{"compound": "aluminum nitride", "system": "H–Li complex (Hᵢ–Li_Al), charge 0, spin 1/2, about Cs symmetry, nucleus: Al with 4 N at 1.87 to 1.89 Å, 1.89 Å from the atom with the most spin, mean of 2 alike", "method": "r2SCAN on HSE06 geometries", "quadrupole coupling eQVzz/h of ²⁷Al [MHz]": 3.40, "net spin on the atom (in its Voronoi cell) [electrons]": -0.004}
{"compound": "alpha-aluminum oxide", "space_group": "#167", "system": "O–Y complex (Oᵢ–Y_Al), charge +1, spin 1/2, about C1 symmetry, nucleus: Al with 6 O at 1.79 to 2.09 Å, 2.71 Å from the atom with the most spin", "method": "r2SCAN on HSE06 geometries", "quadrupole coupling eQVzz/h of ²⁷Al [MHz]": 4.05, "net spin on the atom (in its Voronoi cell) [electrons]": 0.001}